Simulation summary

Crystal; Space group; System; Theory; Result; expt.
Rh2(SO4)3; R-3; -; Meep, on r2SCAN with the gap of HSE06; "extinction ratio of the wire grid at 193 nm 17.6 dB; WGP transmittance at 193 nm 32 %"; -
InSnSb; P3m1, no. 156; -; r2SCAN+rVV10, with independent particles; "film extinction coefficient at 193 nm 1.98; thin-film refractive index (n) at λ = 193 nm 0.72; thickness for OD 3 at 193 nm 58 nm"; -
MgScCrS4; Imma, no. 74; -; DFT (r2SCAN); "density ρ 2.93 g/cc; decomposition energy (negative if stable) 27 meV per atom; cohesive energy of the solid 4.63 eV per atom"; -
Ga2SiTe; I-42d, no. 122; -; DFT (r2SCAN); largest principal value of the r2SCAN BTE lattice thermal conductivity tensor at 300 K 12.24 W m⁻¹ K⁻¹; -
smirnite (Bi2O2(TeO3)); -; -; r2SCAN+D4; "density ρ 7.90 g/cc; decomposition energy (negative if stable) -18 meV per atom"; density = 7.78 g/cm³ (smirnite, specific gravity)
Lu6FeBi2; P-62m; -; r2SCAN+rVV10; "largest atom-resolved magnetic moment 2.39 Bohr magnetons; magnetisation μ0M 0.05 T; absolute spin polarisation at the Fermi level 59 %; energy by which FM order is favored over the best competing order 8 meV per magnetic atom"; -
KErTe2; R-3m, no. 166; -; r2SCAN+rVV10; bulk modulus 33 GPa; -
Sc3Se2S2; R-3m; spin-orbit: if heavy; phonons alone in r2SCAN, at 300 K; "intrinsic (phonon-limited) resistivity ρe-ph at T = 300 K (r²SCAN plus SOC correction, if any) 97.66 μΩ-cm; r2SCAN electron mean free path at 300 K, including any spin-orbit correction 3.6 nm"; -
Cu2MgSiTe3S; Cm, no. 8; -; an independent-particle absorption spectrum (r2SCAN, shifted to HSE06's gap); "theoretical energy of the absorption threshold above the fundamental gap 0.17 eV; double refraction for 589 nm light 0.293; n(589 nm) 3.28"; -
Cu2ZnGeSe2S2; Pmn21, no. 31; gap: HSE06, wavelength: 589, thickness: 500; r2SCAN with independent particles and HSE06's gap, at long wavelengths; "long-wavelength refractive index (IPA) 2.725; static birefringence Δn (IPA) 0.047"; -
DyNi3Be2; P6/mmm, no. 191; spin-orbit: if heavy; DFT (r2SCAN); "lowest principal resistivity ρ_min at 300 K (phonon scattering only) 6.86 μΩ-cm; electrical resistivity anisotropy ratio (max/min) 2.86; Ziman resistivity ρe-ph at T = 77 K (r²SCAN plus SOC correction, if any) 1.57 μΩ-cm; (1/ρ)(dρ/dT) of the phonon-limited resistivity at 300 K in r2SCAN with any SOC correction 0.404 % per K; Drude momentum relaxation time of electrons at 300 K in r2SCAN, with any spin-orbit coupling correction included 16.7 fs; ħω_p (r2SCAN, incl. any SOC correction) 4.91 eV"; -
BaSbF5; Pbcm, no. 57; -; hybrid DFT (HSE06); "theoretical minimum direct band gap 6.23 eV; theoretical band gap including spin-orbit coupling 6.09 eV"; -